Calculated properties

Q: What does r²SCAN give for TaN in P-6m2 (WC-type structure, in shear on (10-10) along [0001], other stresses relaxed)?
A: The shortest Ta–N bond length at peak stress among bonds present in the unstrained crystal is 2.13 Å and the length of the longest original Ta–N bond at the stress maximum is 2.53 Å.